Calculated properties

Formula & System & Theory & Remark & Calculated majority-channel Pb s gap-level centroid, E − E$_{VBM}$ [eV] & Calculated majority-spin Pb s in-gap band minimum relative to the VBM [eV] & Calculated top of the majority-spin Pb s level in the gap above the valence band edge [eV] & Occupation of the majority-spin Pb s level in the band gap [%] & Pb projection of the majority-spin Pb s-like in-gap band [%] \\
\hline
InP (F-43m) with Pb on 6.25% of the In sites (1.2×10²¹ cm⁻³) & periodic array of neutral dopants, at the undoped r2SCAN+rVV10 lattice, no spin-orbit coupling & TASK on r2SCAN geometries & not checked against measurements; its carriers are neither clearly free nor bound & 1.16 & 0.94 & 1.23 & 98 & 28 \\